Relaxed structures from a DFT study of the etch step (*Ge)3Ge(OCH3) + H2O(g) → (*Ge)2Ge(OCH3)(OH) + *GeH (H2O breaking the Ge-Ge back bond) on Ge(111), with one H on each top Ge atom

They can include metastable forms, forms that only their symmetry keeps from distorting, and reference structures, such as a clean host or a free molecule. Many lattices were held, and may come from another functional. Learned potentials proposed many of the starting structures, and made any amorphous part.

A slab (1 C, 54 Ge, 20 H and 1 O atoms), relaxed in r2SCAN+rVV10 with the first 27 atoms held:
76
Lattice="11.9997 0 0 -5.9999 10.3921 0 0 0 25" pbc="T T F"
H 0 0 6
H 4 0 6
H 8 0 6
H -2 3.464 6
H 2 3.464 6
H 6 3.464 6
H -4 6.928 6
H 0 6.928 6
H 4 6.928 6
Ge 0 0 7.541
Ge 4 0 7.541
Ge 8 0 7.541
Ge -2 3.464 7.541
Ge 2 3.464 7.541
Ge 6 3.464 7.541
Ge -4 6.928 7.541
Ge 0 6.928 7.541
Ge 4 6.928 7.541
Ge 0 2.309 8.358
Ge 4 2.309 8.358
Ge 8 2.309 8.358
Ge -2 5.773 8.358
Ge 2 5.773 8.358
Ge 6 5.773 8.358
Ge -4 9.237 8.358
Ge 0 9.237 8.358
Ge 4 9.237 8.358
Ge -0.001 2.31 10.796
Ge 3.997 2.306 10.796
Ge 7.998 2.308 10.796
Ge -2.002 5.772 10.796
Ge 1.999 5.772 10.796
Ge 5.996 5.771 10.798
Ge -4.003 9.235 10.797
Ge -0.005 9.237 10.789
Ge 3.999 9.237 10.798
Ge 1.998 1.153 11.615
Ge 5.999 1.152 11.612
Ge 10.001 1.154 11.617
Ge 0 4.619 11.616
Ge 3.999 4.616 11.618
Ge 7.999 4.617 11.614
Ge -2 8.081 11.611
Ge 1.995 8.084 11.604
Ge 5.998 8.079 11.623
Ge 1.971 8.101 14.041
Ge 2.007 1.16 14.058
Ge 6.004 1.151 14.053
Ge 10.004 1.154 14.061
Ge 0.006 4.619 14.06
Ge 4.005 4.618 14.066
Ge 8.005 4.616 14.058
Ge -1.994 8.083 14.051
Ge 6.013 8.09 14.073
Ge 0.01 0.008 14.849
Ge 8.004 0.005 14.848
Ge -1.993 3.463 14.843
Ge 2.006 3.465 14.85
Ge 6.006 3.457 14.839
Ge -3.984 6.925 14.84
Ge -0.002 6.926 14.846
Ge 3.971 6.953 14.8
Ge -1.995 10.391 14.839
H 0.016 0.013 16.4
H 6.016 3.434 16.39
H -1.993 3.464 16.393
H 2.005 3.454 16.399
H -3.949 6.923 16.39
H 0.003 6.936 16.394
H -1.99 10.386 16.39
H 1.999 10.389 16.396
O 3.8 7.023 16.595
H 5.452 5.833 17.108
H 5.683 7.589 17.298
C 4.952 6.774 17.383
H 4.633 6.7 18.426

A slab (1 C, 54 Ge, 20 H and 1 O atoms), relaxed in r2SCAN+rVV10 with the first 27 atoms held:
76
Lattice="11.9997 0 0 -5.9999 10.3921 0 0 0 25" pbc="T T F"
H 0 0 6
H 4 0 6
H 8 0 6
H -2 3.464 6
H 2 3.464 6
H 6 3.464 6
H -4 6.928 6
H 0 6.928 6
H 4 6.928 6
Ge 0 0 7.541
Ge 4 0 7.541
Ge 8 0 7.541
Ge -2 3.464 7.541
Ge 2 3.464 7.541
Ge 6 3.464 7.541
Ge -4 6.928 7.541
Ge 0 6.928 7.541
Ge 4 6.928 7.541
Ge 0 2.309 8.358
Ge 4 2.309 8.358
Ge 8 2.309 8.358
Ge -2 5.773 8.358
Ge 2 5.773 8.358
Ge 6 5.773 8.358
Ge -4 9.237 8.358
Ge 0 9.237 8.358
Ge 4 9.237 8.358
Ge -0.001 2.309 10.795
Ge 3.998 2.306 10.791
Ge 7.996 2.31 10.796
Ge -2.004 5.773 10.796
Ge 1.996 5.772 10.794
Ge 5.995 5.774 10.8
Ge -4.006 9.235 10.8
Ge -0.006 9.238 10.792
Ge 3.996 9.236 10.799
Ge 2 1.154 11.613
Ge 5.999 1.153 11.614
Ge 9.999 1.154 11.613
Ge -0.002 4.618 11.614
Ge 3.997 4.613 11.609
Ge 7.998 4.618 11.615
Ge -2.001 8.082 11.611
Ge 1.994 8.081 11.609
Ge 5.993 8.08 11.637
Ge 4.004 4.602 14.05
Ge 2.011 1.161 14.053
Ge 6.006 1.154 14.059
Ge 10.001 1.155 14.056
Ge 0.005 4.618 14.057
Ge 8.004 4.617 14.058
Ge -1.986 8.085 14.052
Ge 1.993 8.085 14.051
Ge 6.017 8.09 14.095
Ge 0.012 0.019 14.844
Ge 4.007 -0.001 14.842
Ge -1.994 3.463 14.841
Ge 2.004 3.464 14.847
Ge 6.007 3.462 14.844
Ge -3.973 6.925 14.845
Ge 0.006 6.925 14.845
Ge 3.991 6.916 14.816
Ge 2.006 10.389 14.843
H 0.024 0.05 16.395
H -1.992 3.459 16.392
H 2.009 3.455 16.395
H 6.008 3.462 16.395
H -3.935 6.918 16.395
H 0.001 6.929 16.394
H -1.994 10.386 16.393
H 2.008 10.389 16.392
O 3.81 6.821 16.61
H 5.786 6.789 17.308
H 5 8.388 17.324
C 4.832 7.312 17.462
H 4.509 7.143 18.492

A slab (1 C, 54 Ge, 22 H and 2 O atoms), relaxed in r2SCAN+rVV10 with the first 27 atoms held:
79
Lattice="11.9997 0 0 -5.9999 10.3921 0 0 0 27.5" pbc="T T F"
H 0 0 6
H 4 0 6
H 8 0 6
H -2 3.464 6
H 2 3.464 6
H 6 3.464 6
H -4 6.928 6
H 0 6.928 6
H 4 6.928 6
Ge 0 0 7.541
Ge 4 0 7.541
Ge 8 0 7.541
Ge -2 3.464 7.541
Ge 2 3.464 7.541
Ge 6 3.464 7.541
Ge -4 6.928 7.541
Ge 0 6.928 7.541
Ge 4 6.928 7.541
Ge 0 2.309 8.358
Ge 4 2.309 8.358
Ge 8 2.309 8.358
Ge -2 5.773 8.358
Ge 2 5.773 8.358
Ge 6 5.773 8.358
Ge -4 9.237 8.358
Ge 0 9.237 8.358
Ge 4 9.237 8.358
Ge 0.001 2.309 10.792
Ge 3.999 2.308 10.793
Ge 7.999 2.308 10.793
Ge -2 5.772 10.793
Ge 2.001 5.776 10.797
Ge 6.002 5.773 10.798
Ge -4.002 9.238 10.796
Ge -0.004 9.241 10.792
Ge 3.997 9.235 10.799
Ge 2 1.154 11.614
Ge 5.999 1.156 11.611
Ge 10.002 1.154 11.608
Ge 0.002 4.617 11.607
Ge 4.002 4.617 11.613
Ge 8.003 4.615 11.614
Ge -2 8.082 11.606
Ge 1.994 8.085 11.621
Ge 5.999 8.081 11.624
Ge 9.995 1.151 14.047
Ge 0.002 4.617 14.047
Ge -1.993 8.084 14.045
Ge 6.006 1.149 14.051
Ge 2.004 1.152 14.057
Ge 4.006 4.603 14.061
Ge 8.005 4.612 14.058
Ge 1.969 8.107 14.069
Ge 6.018 8.09 14.075
Ge -0.001 0.009 14.846
Ge -1.99 3.457 14.841
Ge 2 3.461 14.842
Ge 6.008 3.451 14.844
Ge -3.978 6.923 14.836
Ge -0.008 6.919 14.845
Ge 3.976 6.938 14.782
Ge -1.993 10.389 14.841
Ge 8.002 0.016 14.866
H -0.001 0.014 16.396
H 8.003 0.031 16.407
H 6.014 3.43 16.394
H -1.984 3.457 16.391
H 1.997 3.462 16.392
H -3.937 6.923 16.385
H -0.033 6.908 16.392
H -1.985 10.38 16.391
O 3.833 6.968 16.598
H 5.473 5.77 17.102
H 5.731 7.527 17.268
C 4.997 6.719 17.377
H 2.559 7.828 17.525
O 1.911 8.359 18.027
H 1.267 7.719 18.343
H 4.69 6.666 18.424

A slab (1 C, 54 Ge, 22 H and 2 O atoms), relaxed in r2SCAN+rVV10 with the first 27 atoms held:
79
Lattice="11.9997 0 0 -5.9999 10.3921 0 0 0 27.5" pbc="T T F"
H 0 0 6
H 4 0 6
H 8 0 6
H -2 3.464 6
H 2 3.464 6
H 6 3.464 6
H -4 6.928 6
H 0 6.928 6
H 4 6.928 6
Ge 0 0 7.541
Ge 4 0 7.541
Ge 8 0 7.541
Ge -2 3.464 7.541
Ge 2 3.464 7.541
Ge 6 3.464 7.541
Ge -4 6.928 7.541
Ge 0 6.928 7.541
Ge 4 6.928 7.541
Ge 0 2.309 8.358
Ge 4 2.309 8.358
Ge 8 2.309 8.358
Ge -2 5.773 8.358
Ge 2 5.773 8.358
Ge 6 5.773 8.358
Ge -4 9.237 8.358
Ge 0 9.237 8.358
Ge 4 9.237 8.358
Ge -0.05 9.267 10.748
Ge 0.013 2.302 10.796
Ge 4.002 2.336 10.812
Ge 8.012 2.308 10.794
Ge -1.993 5.763 10.795
Ge 2.008 5.78 10.798
Ge 6.012 5.768 10.815
Ge -4.022 9.224 10.814
Ge 3.998 9.231 10.798
Ge 1.937 8.121 11.5
Ge 2.016 1.147 11.621
Ge 10.015 1.146 11.614
Ge 6.006 1.159 11.591
Ge 0.017 4.612 11.611
Ge 8.015 4.608 11.637
Ge -2.001 8.075 11.591
Ge 4.015 4.648 11.683
Ge 5.979 8.06 11.685
Ge 1.929 8.124 13.899
Ge 6.074 1.089 14.019
H 3.265 7.359 14.011
Ge -1.916 8.047 14.019
Ge 2.064 1.126 14.063
Ge 10.056 1.128 14.059
Ge 0.057 4.584 14.054
Ge 8.044 4.585 14.084
Ge 4.083 4.528 14.152
Ge 6.099 8.071 14.159
Ge -1.943 3.435 14.848
Ge -3.873 6.901 14.849
Ge 0.073 6.892 14.819
Ge -1.926 10.347 14.823
Ge 2.067 10.345 14.825
Ge 0.063 0.001 14.877
Ge 6.09 3.346 14.869
Ge 2.043 3.423 14.877
Ge 4.573 6.585 15.387
H 0.055 0.054 16.427
H 6.121 3.235 16.407
H -1.931 3.429 16.398
H 1.993 3.406 16.426
H -3.74 6.925 16.389
H 0.094 6.956 16.364
O 3.289 7.354 16.408
H -1.911 10.339 16.374
H 2.016 10.294 16.368
O 5.629 5.885 16.695
H 3.349 7.008 17.306
H 6.126 7.734 17.563
C 5.936 6.683 17.825
H 6.838 6.279 18.293
H 5.128 6.658 18.57

A slab (1 C, 54 Ge, 22 H and 2 O atoms), relaxed in r2SCAN+rVV10 with the first 27 atoms held:
79
Lattice="11.9997 0 0 -5.9999 10.3921 0 0 0 27.5" pbc="T T F"
H 0 0 6
H 4 0 6
H 8 0 6
H -2 3.464 6
H 2 3.464 6
H 6 3.464 6
H -4 6.928 6
H 0 6.928 6
H 4 6.928 6
Ge 0 0 7.541
Ge 4 0 7.541
Ge 8 0 7.541
Ge -2 3.464 7.541
Ge 2 3.464 7.541
Ge 6 3.464 7.541
Ge -4 6.928 7.541
Ge 0 6.928 7.541
Ge 4 6.928 7.541
Ge 0 2.309 8.358
Ge 4 2.309 8.358
Ge 8 2.309 8.358
Ge -2 5.773 8.358
Ge 2 5.773 8.358
Ge 6 5.773 8.358
Ge -4 9.237 8.358
Ge 0 9.237 8.358
Ge 4 9.237 8.358
Ge 0 2.312 10.794
Ge 3.998 2.306 10.787
Ge 8.001 2.313 10.794
Ge -2.003 5.768 10.797
Ge 2.001 5.773 10.797
Ge 6.005 5.772 10.801
Ge -4.001 9.237 10.795
Ge 0.001 9.233 10.788
Ge 4.005 9.235 10.798
Ge 2 1.156 11.609
Ge 6.001 1.15 11.59
Ge 10.002 1.153 11.61
Ge 0.002 4.619 11.616
Ge 4.003 4.612 11.607
Ge 8.001 4.616 11.637
Ge -1.998 8.08 11.603
Ge 2.004 8.082 11.616
Ge 6.004 8.079 11.63
Ge 5.999 1.147 14.022
Ge 2.007 1.154 14.05
Ge -2.002 8.077 14.04
Ge 10.005 1.152 14.052
Ge 0.002 4.614 14.061
Ge 4.008 4.571 14.051
Ge 8.004 4.62 14.087
Ge 1.986 8.085 14.065
Ge 6.021 8.079 14.082
Ge 0.01 0.004 14.839
Ge 7.996 0.009 14.826
Ge 6.013 3.436 14.843
Ge -0.007 6.924 14.845
Ge 3.998 6.888 14.775
Ge -1.991 10.384 14.825
Ge -1.994 3.456 14.853
Ge 2 3.455 14.854
Ge -3.981 6.928 14.872
H 0.025 0.028 16.39
H 7.97 0.042 16.376
H -1.976 3.442 16.402
H 2.01 3.447 16.402
H 5.987 3.365 16.386
H -0.012 6.93 16.395
H -3.937 6.96 16.411
H -1.977 10.388 16.375
O 3.981 6.72 16.592
H 4.188 8.758 17.056
H 2.554 8.076 17.279
H 5.418 5.997 17.386
C 3.627 7.865 17.363
O 6.245 5.729 17.832
H 6.015 4.927 18.31
H 3.867 7.65 18.407

A slab (1 C, 54 Ge, 22 H and 2 O atoms), relaxed in r2SCAN+rVV10 with the first 27 atoms held:
79
Lattice="11.9997 0 0 -5.9999 10.3921 0 0 0 27.5" pbc="T T F"
H 0 0 6
H 4 0 6
H 8 0 6
H -2 3.464 6
H 2 3.464 6
H 6 3.464 6
H -4 6.928 6
H 0 6.928 6
H 4 6.928 6
Ge 0 0 7.541
Ge 4 0 7.541
Ge 8 0 7.541
Ge -2 3.464 7.541
Ge 2 3.464 7.541
Ge 6 3.464 7.541
Ge -4 6.928 7.541
Ge 0 6.928 7.541
Ge 4 6.928 7.541
Ge 0 2.309 8.358
Ge 4 2.309 8.358
Ge 8 2.309 8.358
Ge -2 5.773 8.358
Ge 2 5.773 8.358
Ge 6 5.773 8.358
Ge -4 9.237 8.358
Ge 0 9.237 8.358
Ge 4 9.237 8.358
Ge 0.001 2.311 10.794
Ge 3.997 2.303 10.789
Ge 8 2.313 10.795
Ge -2.004 5.768 10.796
Ge 2.001 5.774 10.798
Ge 6.004 5.77 10.797
Ge -3.998 9.24 10.792
Ge 0.004 9.231 10.793
Ge 4.004 9.236 10.798
Ge 6 1.149 11.596
Ge 1.998 1.155 11.619
Ge 10.001 1.154 11.61
Ge 0.001 4.618 11.614
Ge 4.002 4.611 11.604
Ge 8 4.616 11.637
Ge -1.999 8.08 11.601
Ge 2.009 8.08 11.63
Ge 6.006 8.08 11.612
Ge 5.993 1.154 14.031
Ge 4.005 4.592 14.046
Ge -2.008 8.08 14.037
Ge 2 1.154 14.064
Ge 10.004 1.153 14.052
Ge -0.002 4.612 14.057
Ge 8.001 4.622 14.087
Ge 1.988 8.087 14.085
Ge 6.028 8.084 14.057
Ge 7.993 0.017 14.831
Ge 6.003 3.448 14.843
Ge -0.019 6.924 14.835
Ge 4.02 6.912 14.788
Ge -1.995 10.385 14.83
Ge 6.001 10.387 14.849
Ge -1.997 3.456 14.856
Ge 2.001 3.464 14.85
Ge -3.985 6.93 14.868
H 7.975 0.05 16.382
H -1.976 3.445 16.405
H 5.977 3.389 16.388
H 2.011 3.468 16.4
H -0.048 6.924 16.386
H -3.954 6.968 16.408
H -1.977 10.38 16.38
H 5.999 10.386 16.398
O 4.164 6.799 16.603
H 2.22 6.96 17.349
H 3.123 8.495 17.254
H 5.578 6.099 17.465
C 3.21 7.42 17.454
O 6.357 5.753 17.942
H 6.055 4.925 18.326
H 3.552 7.287 18.484

A slab (1 C, 54 Ge, 22 H and 2 O atoms), relaxed in r2SCAN+rVV10 with the first 27 atoms held:
79
Lattice="11.9997 0 0 -5.9999 10.3921 0 0 0 27.5" pbc="T T F"
H 0 0 6
H 4 0 6
H 8 0 6
H -2 3.464 6
H 2 3.464 6
H 6 3.464 6
H -4 6.928 6
H 0 6.928 6
H 4 6.928 6
Ge 0 0 7.541
Ge 4 0 7.541
Ge 8 0 7.541
Ge -2 3.464 7.541
Ge 2 3.464 7.541
Ge 6 3.464 7.541
Ge -4 6.928 7.541
Ge 0 6.928 7.541
Ge 4 6.928 7.541
Ge 0 2.309 8.358
Ge 4 2.309 8.358
Ge 8 2.309 8.358
Ge -2 5.773 8.358
Ge 2 5.773 8.358
Ge 6 5.773 8.358
Ge -4 9.237 8.358
Ge 0 9.237 8.358
Ge 4 9.237 8.358
Ge 0 2.312 10.794
Ge 3.999 2.305 10.787
Ge 7.999 2.309 10.793
Ge -1.999 5.771 10.795
Ge 2.002 5.778 10.797
Ge 6.002 5.775 10.798
Ge -4.002 9.234 10.796
Ge 0.002 9.236 10.794
Ge 4.002 9.234 10.798
Ge 2.001 1.154 11.605
Ge 6 1.153 11.607
Ge 10 1.153 11.607
Ge 0.005 4.62 11.615
Ge 4.002 4.612 11.603
Ge 8.003 4.616 11.614
Ge -1.998 8.08 11.611
Ge 2.003 8.085 11.625
Ge 6.001 8.082 11.634
Ge 2.009 1.161 14.045
Ge 6.001 1.156 14.047
Ge 9.995 1.159 14.049
Ge 4.005 4.58 14.041
Ge 0.003 4.617 14.059
Ge 7.999 4.618 14.057
Ge -2.003 8.075 14.053
Ge 1.994 8.083 14.073
Ge 6.006 8.076 14.086
Ge 0.006 0.011 14.818
Ge 7.997 0.004 14.838
Ge -1.998 3.464 14.844
Ge -0.003 6.925 14.849
Ge 3.996 6.879 14.809
Ge -1.996 10.387 14.83
Ge 2.002 3.46 14.851
Ge 6.006 3.457 14.85
Ge -3.993 6.92 14.859
H 7.988 0.032 16.387
H 0.012 0.074 16.375
H 2.014 3.448 16.399
H 6 3.448 16.397
H -1.993 3.455 16.394
H -3.976 6.916 16.405
H 0.001 6.92 16.399
H -1.999 10.391 16.382
O 4.003 6.672 16.595
H 4.24 8.708 17.054
C 3.705 7.808 17.392
H 2.628 8.027 17.383
H 6.615 9.209 17.694
H 4.024 7.595 18.414
O 6.769 8.589 18.417
H -4.367 8.836 18.759

A slab (1 C, 54 Ge, 22 H and 2 O atoms), relaxed in r2SCAN+rVV10 with the first 27 atoms held:
79
Lattice="11.9997 0 0 -5.9999 10.3921 0 0 0 27.5" pbc="T T F"
H 0 0 6
H 4 0 6
H 8 0 6
H -2 3.464 6
H 2 3.464 6
H 6 3.464 6
H -4 6.928 6
H 0 6.928 6
H 4 6.928 6
Ge 0 0 7.541
Ge 4 0 7.541
Ge 8 0 7.541
Ge -2 3.464 7.541
Ge 2 3.464 7.541
Ge 6 3.464 7.541
Ge -4 6.928 7.541
Ge 0 6.928 7.541
Ge 4 6.928 7.541
Ge 0 2.309 8.358
Ge 4 2.309 8.358
Ge 8 2.309 8.358
Ge -2 5.773 8.358
Ge 2 5.773 8.358
Ge 6 5.773 8.358
Ge -4 9.237 8.358
Ge 0 9.237 8.358
Ge 4 9.237 8.358
Ge 0.001 2.309 10.794
Ge 3.999 2.308 10.794
Ge 8.002 2.306 10.793
Ge -1.998 5.772 10.793
Ge 2.001 5.774 10.796
Ge 6.002 5.772 10.797
Ge -4 9.24 10.796
Ge 0 9.238 10.788
Ge 4.001 9.235 10.798
Ge 2.001 1.156 11.617
Ge 6.001 1.153 11.608
Ge 10.004 1.153 11.614
Ge 0.003 4.617 11.614
Ge 4.002 4.616 11.615
Ge 8.004 4.615 11.609
Ge -1.997 8.083 11.604
Ge 1.997 8.083 11.613
Ge 6.004 8.08 11.621
Ge 6.009 1.145 14.048
Ge -1.988 8.084 14.044
Ge 9.999 1.15 14.056
Ge 2.006 1.157 14.06
Ge 0.006 4.621 14.056
Ge 4.009 4.603 14.062
Ge 8.01 4.613 14.051
Ge 1.968 8.102 14.058
Ge 6.023 8.09 14.071
Ge -1.989 3.458 14.843
Ge 6.015 3.451 14.834
Ge -3.974 6.922 14.833
Ge 3.981 6.941 14.773
Ge -1.992 10.39 14.837
Ge 0.006 0.007 14.85
Ge 8.004 0.006 14.864
Ge 2.003 3.464 14.851
Ge -0.004 6.922 14.858
H 0.011 0.007 16.4
H 8.002 0.014 16.406
H 6.02 3.435 16.385
H -1.991 3.46 16.392
H 2.004 3.461 16.401
H -3.939 6.919 16.383
H -0.015 6.923 16.403
H -1.992 10.386 16.386
O 3.836 6.983 16.59
H 5.51 5.843 17.119
H 5.722 7.61 17.233
C 5.009 6.787 17.37
H 2.549 7.838 17.507
O 1.887 8.333 18.027
H 4.71 6.756 18.421
H 1.521 7.685 18.634

A slab (1 C, 54 Ge, 22 H and 2 O atoms), relaxed in r2SCAN+rVV10 with the first 27 atoms held:
79
Lattice="11.9997 0 0 -5.9999 10.3921 0 0 0 27.5" pbc="T T F"
H 0 0 6
H 4 0 6
H 8 0 6
H -2 3.464 6
H 2 3.464 6
H 6 3.464 6
H -4 6.928 6
H 0 6.928 6
H 4 6.928 6
Ge 0 0 7.541
Ge 4 0 7.541
Ge 8 0 7.541
Ge -2 3.464 7.541
Ge 2 3.464 7.541
Ge 6 3.464 7.541
Ge -4 6.928 7.541
Ge 0 6.928 7.541
Ge 4 6.928 7.541
Ge 0 2.309 8.358
Ge 4 2.309 8.358
Ge 8 2.309 8.358
Ge -2 5.773 8.358
Ge 2 5.773 8.358
Ge 6 5.773 8.358
Ge -4 9.237 8.358
Ge 0 9.237 8.358
Ge 4 9.237 8.358
Ge 3.999 2.241 10.746
Ge -0.004 2.317 10.795
Ge 8.006 2.318 10.794
Ge -1.997 5.782 10.796
Ge 2.01 5.773 10.798
Ge 5.991 5.766 10.797
Ge -4.022 9.214 10.813
Ge 0.028 9.22 10.811
Ge 4.003 9.246 10.816
Ge 4.001 4.532 11.495
Ge 1.994 1.146 11.589
Ge 6.01 1.15 11.591
Ge 10.001 1.167 11.637
Ge 0.005 4.63 11.614
Ge 8.003 4.63 11.612
Ge -1.994 8.092 11.619
Ge 2.037 8.073 11.685
Ge 5.971 8.066 11.687
Ge 4.005 4.531 13.893
Ge 2.02 1.241 14.017
Ge 5.986 1.244 14.018
H 4.008 6.072 13.983
Ge 9.998 1.201 14.083
Ge 0.001 4.678 14.058
Ge 8.012 4.673 14.056
Ge -1.987 8.146 14.062
Ge 1.969 8.187 14.155
Ge 6.047 8.168 14.161
Ge 0.051 0.117 14.849
Ge 4.005 0.076 14.822
Ge -1.992 3.516 14.849
Ge 2.012 3.538 14.819
Ge 5.999 3.54 14.818
Ge 7.949 0.124 14.868
Ge -3.959 6.972 14.876
Ge -0.009 6.978 14.88
Ge 3.998 7.582 15.393
H 4.007 0.08 16.373
H 0.135 0.214 16.389
H 7.873 0.195 16.407
H -1.991 3.52 16.4
H 2.084 3.518 16.364
H 5.932 3.519 16.362
O 4.026 6.068 16.388
H -3.916 6.933 16.426
H -0.048 6.941 16.429
O 3.925 8.823 16.72
H 3.782 6.282 17.296
H 5.798 8.324 17.533
C 4.801 8.682 17.826
H 4.916 9.662 18.299
H 4.396 7.99 18.577

A slab (1 C, 54 Ge, 22 H and 2 O atoms), relaxed in r2SCAN+rVV10 with the first 27 atoms held:
79
Lattice="11.9997 0 0 -5.9999 10.3921 0 0 0 27.5" pbc="T T F"
H 0 0 6
H 4 0 6
H 8 0 6
H -2 3.464 6
H 2 3.464 6
H 6 3.464 6
H -4 6.928 6
H 0 6.928 6
H 4 6.928 6
Ge 0 0 7.541
Ge 4 0 7.541
Ge 8 0 7.541
Ge -2 3.464 7.541
Ge 2 3.464 7.541
Ge 6 3.464 7.541
Ge -4 6.928 7.541
Ge 0 6.928 7.541
Ge 4 6.928 7.541
Ge 0 2.309 8.358
Ge 4 2.309 8.358
Ge 8 2.309 8.358
Ge -2 5.773 8.358
Ge 2 5.773 8.358
Ge 6 5.773 8.358
Ge -4 9.237 8.358
Ge 0 9.237 8.358
Ge 4 9.237 8.358
Ge 4.003 2.24 10.746
Ge -0.003 2.319 10.794
Ge 8.008 2.318 10.795
Ge -2 5.785 10.796
Ge 2.01 5.77 10.798
Ge 5.99 5.768 10.798
Ge -4.025 9.218 10.812
Ge 0.027 9.217 10.813
Ge 4 9.248 10.815
Ge 4.001 4.531 11.497
Ge 6.013 1.149 11.592
Ge 1.995 1.15 11.59
Ge 10.005 1.168 11.637
Ge 0.002 4.632 11.613
Ge 8.001 4.631 11.613
Ge -1.999 8.095 11.618
Ge 2.036 8.068 11.686
Ge 5.968 8.07 11.684
Ge 4.008 4.533 13.895
Ge 5.995 1.236 14.02
Ge 2.029 1.252 14.018
H 4.021 6.073 13.99
Ge 10.014 1.202 14.083
Ge -0.001 4.676 14.058
Ge 8.009 4.677 14.057
Ge -1.997 8.147 14.061
Ge 1.974 8.165 14.16
Ge 6.052 8.193 14.154
Ge 4.009 0.077 14.822
Ge -1.995 3.516 14.849
Ge 2.014 3.547 14.824
Ge 6.001 3.534 14.818
Ge 0.069 0.131 14.867
Ge 7.967 0.112 14.85
Ge -3.971 6.976 14.879
Ge -0.021 6.976 14.877
Ge 4.026 7.587 15.396
H 4.011 0.08 16.374
H 0.147 0.202 16.406
H 7.885 0.203 16.391
H -1.994 3.516 16.4
H 2.083 3.524 16.367
H 5.933 3.517 16.362
O 3.988 6.077 16.395
H -3.929 6.939 16.428
H -0.061 6.937 16.427
O 4.104 8.837 16.716
H 4.211 6.293 17.308
H 2.258 8.355 17.595
C 3.271 8.696 17.853
H 3.189 9.671 18.341
H 3.695 7.99 18.58

A slab (1 C, 54 Ge, 22 H and 2 O atoms), relaxed in r2SCAN+rVV10 with the first 27 atoms held:
79
Lattice="11.9997 0 0 -5.9999 10.3921 0 0 0 27.5" pbc="T T F"
H 0 0 6
H 4 0 6
H 8 0 6
H -2 3.464 6
H 2 3.464 6
H 6 3.464 6
H -4 6.928 6
H 0 6.928 6
H 4 6.928 6
Ge 0 0 7.541
Ge 4 0 7.541
Ge 8 0 7.541
Ge -2 3.464 7.541
Ge 2 3.464 7.541
Ge 6 3.464 7.541
Ge -4 6.928 7.541
Ge 0 6.928 7.541
Ge 4 6.928 7.541
Ge 0 2.309 8.358
Ge 4 2.309 8.358
Ge 8 2.309 8.358
Ge -2 5.773 8.358
Ge 2 5.773 8.358
Ge 6 5.773 8.358
Ge -4 9.237 8.358
Ge 0 9.237 8.358
Ge 4 9.237 8.358
Ge 4.003 2.246 10.748
Ge -0.007 2.315 10.796
Ge 8.01 2.315 10.796
Ge -2 5.784 10.795
Ge 2 5.777 10.796
Ge 6.003 5.777 10.797
Ge -4.026 9.217 10.813
Ge 0.023 9.219 10.811
Ge 4.001 9.246 10.817
Ge 4.004 4.55 11.471
Ge 1.995 1.15 11.587
Ge 6.012 1.149 11.59
Ge 10.003 1.163 11.649
Ge 0 4.628 11.612
Ge 8.004 4.626 11.615
Ge -2 8.092 11.618
Ge 2.033 8.073 11.688
Ge 5.967 8.071 11.697
Ge 4.019 4.494 13.859
Ge 2.021 1.21 14.013
Ge 6.001 1.206 14.017
Ge 10.011 1.184 14.1
Ge -0.005 4.671 14.056
Ge 8.013 4.667 14.059
H 4.024 6.019 14.092
Ge -2.002 8.13 14.06
Ge 1.976 8.148 14.162
Ge 6.035 8.161 14.174
Ge 4.011 0.058 14.822
Ge 2.009 3.512 14.789
Ge 6.01 3.502 14.803
Ge 0.062 0.102 14.883
Ge 7.966 0.089 14.866
Ge -1.994 3.502 14.852
Ge -3.973 6.963 14.887
Ge -0.022 6.969 14.878
Ge 4.007 7.61 15.458
H 2.111 3.527 16.339
H 5.913 3.512 16.348
H 3.678 5.455 16.343
H 4.01 0.069 16.372
H 0.187 0.214 16.415
H 7.849 0.19 16.402
H -1.989 3.521 16.402
H -3.921 6.921 16.434
H -0.064 6.929 16.426
O 4.09 8.989 16.617
O 3.968 6.307 16.688
H 2.422 8.563 17.813
C 3.468 8.887 17.891
H 3.49 9.883 18.345
H 3.998 8.181 18.536

A slab (1 C, 54 Ge, 22 H and 2 O atoms), relaxed in r2SCAN+rVV10 with the first 27 atoms held:
79
Lattice="11.9997 0 0 -5.9999 10.3921 0 0 0 27.5" pbc="T T F"
H 0 0 6
H 4 0 6
H 8 0 6
H -2 3.464 6
H 2 3.464 6
H 6 3.464 6
H -4 6.928 6
H 0 6.928 6
H 4 6.928 6
Ge 0 0 7.541
Ge 4 0 7.541
Ge 8 0 7.541
Ge -2 3.464 7.541
Ge 2 3.464 7.541
Ge 6 3.464 7.541
Ge -4 6.928 7.541
Ge 0 6.928 7.541
Ge 4 6.928 7.541
Ge 0 2.309 8.358
Ge 4 2.309 8.358
Ge 8 2.309 8.358
Ge -2 5.773 8.358
Ge 2 5.773 8.358
Ge 6 5.773 8.358
Ge -4 9.237 8.358
Ge 0 9.237 8.358
Ge 4 9.237 8.358
Ge -0.052 9.268 10.747
Ge 0.01 2.306 10.797
Ge 4 2.337 10.813
Ge 8.011 2.306 10.795
Ge -1.993 5.764 10.796
Ge 2.007 5.78 10.8
Ge 6.013 5.768 10.817
Ge -4.025 9.229 10.815
Ge 3.998 9.231 10.799
Ge 1.935 8.122 11.499
Ge 10.015 1.147 11.616
Ge 2.012 1.152 11.624
Ge 6.003 1.16 11.593
Ge 0.016 4.614 11.616
Ge 8.016 4.607 11.636
Ge -2.004 8.078 11.589
Ge 4.014 4.648 11.684
Ge 5.98 8.06 11.688
Ge 1.93 8.125 13.897
Ge 6.075 1.095 14.022
H 3.266 7.358 14.002
Ge -1.911 8.054 14.017
Ge 2.062 1.132 14.067
Ge 10.057 1.128 14.061
Ge 0.054 4.586 14.061
Ge 8.043 4.589 14.083
Ge 4.081 4.532 14.155
Ge 6.105 8.074 14.162
Ge -3.865 6.906 14.848
Ge 0.073 6.896 14.821
Ge 2.068 10.345 14.824
Ge -1.927 10.353 14.824
Ge 0.064 0.003 14.883
Ge -1.947 3.436 14.851
Ge 2.042 3.428 14.884
Ge 6.09 3.353 14.872
Ge 4.573 6.592 15.389
H 0.055 0.053 16.433
H 6.121 3.243 16.411
H -1.941 3.432 16.402
H 1.994 3.408 16.434
H -3.734 6.923 16.388
H 0.095 6.965 16.366
O 3.288 7.369 16.403
H -1.92 10.344 16.376
H 2.02 10.291 16.368
O 5.62 5.895 16.706
H 3.347 7.032 17.304
H 6.159 7.747 17.542
C 5.941 6.707 17.822
H 6.83 6.289 18.304
H 5.129 6.716 18.563
